DFT-r2SCAN gives a sheet of In4Se2TeS (remark: doubtful: it includes the strain energy of another functional's geometry) an energy of mixing from In2SeS and In2SeTe as such sheets of -2.961 meV/atom.